With WC, we obtain for CsPbClI2 (Pmmm) an E$_{form}$ of -1.5 eV per atom.
With DFT (LDA), we obtain for Cd1 S1 Se1 Sn1 (R3m) (in the SnGeSSe lattice) a softest optical mode frequency at q = 0 (negative if unstable) of 79.47 1/cm.